Computed values

crystal, symmetry, functional, result, experiment
Ba2H3NO6, P-62m, HSE06@PBE, computed lowest direct band-gap energy E_dir 4.488 eV, -
tetragonal rutile vanadium dioxide, -, RPBE, computed bandgap 0.00 eV, "VO2 (monoclinic, P21/c): band gap 0.7 eV (low-temperature semiconducting phase)"